transition-state theory on ωB97M-V//r2SCAN+rVV10 gives the reaction O-H* + SiMe3(OMe) → O-SiMe3* + MeOH (SiMe3(OMe) = methoxytrimethylsilane) on amorphous SiO2 surface bearing 4.1 OH groups per nm² (1.45 nm² cell, gas at 10 Pa) (remark: r2SCAN+rVV10 missed its lab check on sticking probabilities; one patch of a glass that a learned potential made; the slab has a lower form) an Arrhenius activation energy of the reaction from the adsorbed state at 250 °C of 1.49 eV, a log10 k_fwd (k_fwd in s⁻¹, adsorbed reactant) at 250 °C of -2.9, a log10 k_r (reverse reaction, k_r in s⁻¹) at 250 °C of -1.4 and a log10 of the reactive sticking probability at 250 °C of -11.6. transition-state theory on rev-vdW-DF2//r2SCAN+rVV10 gives the reaction [C6H4N3]* + HfCl4 → Cl* + [C6H4N3]HfCl3 at a full inhibitor layer of benzotriazole (bound by benzotriazole + NH2* → C6H4N3* + NH3; 3.4 per nm²) on amorphous Si3N4, surface groups: 4.3 NH2/nm² + 4.3 NH/nm² (1.16 nm² cell, gas at 10 Pa) (remark: not checked against measurements; its edge-sharing tetrahedra may be unusually reactive; one patch of a glass that a learned potential made; the slab has a lower form; with estimated vibrations) an Arrhenius activation energy of the reaction from the adsorbed state at 250 °C of 1.82 eV, a log10 k_fwd (k_fwd in s⁻¹, adsorbed reactant) at 250 °C of -6.8, a log10 k_r (reverse reaction, k_r in s⁻¹) at 250 °C of -0.8 and a log10 of the reactive sticking probability at 250 °C of -19.4.